Computed values

Task: estimate the rev-vdW-DF2 result for a bilayer of α-In2Se3-type In2S3 (fourfold side down) on α-In2Se3-type In2S3 (fourfold side up) in AcBbA AbBcA stacking (P$_{⊥}$ = 1 GPa, sites bottom → top, anions uppercase) (remark: not checked against measurements; a layer's own planes slip at some shifts, so it may keep its form only by symmetry).
Answer: energy (enthalpy) relative to AcBbA BcCaB stacking 148.99 meV per unit cell and interlayer spacing between the facing atomic planes 3.519 Å